| Formula | Symmetry | Functional | Remark | Theoretical bandgap energy [eV] | lab value |
|---|---|---|---|---|---|
| NiAs-type CrTe | - | HSE | not the ground state | 0.00 | band gap 0 eV (B8_1 (NiAs type), metallic, no gap) |
| AlBiO3 | No. 160 | PBE+D3(BJ) | - | 2.49 | - |
| ordered Na0.25Cs0.75H | No. 47 | HSE06@PBE | - | 2.56 | - |
| Ba4NaSb3O | No. 140 | GGA-PBE | - | 0.63 | - |